Computed values

ωB97X-D3(BJ) gives the exit-channel complex of the gas-phase SiH$_2$(OCH$_3$)$_2$ + AlH$_3$ → SiH$_3$OCH$_3$ + AlH$_2$(CH$_3$O) ligand exchange (singlet) a distance between the Al and O atoms that become bonded in the reaction of 1.80 angstrom and an Al-O Mayer bond order (bond formed by the reaction) of 0.71. ωB97X-D3(BJ) predicts that the homogeneous gas-phase protolytic reaction between Al(C$_2$H$_5$)(CH$_3$O)$_2$ and CH$_3$OH producing Al(CH$_3$O)$_3$ and C$_2$H$_6$ has a r_Al–O (new bond in product 1) of 1.68 angstrom, a Mayer bond order (MBO) of the newly formed Al–O bond in the first product of 1.18, a Hirshfeld atomic charge of aluminum in product 1 of 0.71 e, an interatomic distance R(H-C) of the newly created bond in the second product of 1.10 angstrom and a Mayer bond order of the new H-C bond in the second product of 0.98. ωB97X-D3(BJ) predicts that the reactant complex of the gas-phase ligand exchange Al(CH3CH(CH3)O)(CH3)2 + SiCl(CH3)3 → Al(CH3)2Cl + Si(CH3)3(OCH(CH3)2) (singlet) has a scissile Al–O bond distance of 1.73 angstrom, a MBO(Al–O) for the bond broken during the reaction of 1.01, a scissile Si–Cl bond distance of 2.13 angstrom, a MBO(Si–Cl) for the bond broken during the reaction of 0.89, a distance between the Al and Cl atoms that become bonded in the reaction of 2.57 angstrom and an Al-Cl Mayer bond order (bond formed by the reaction) of 0.32.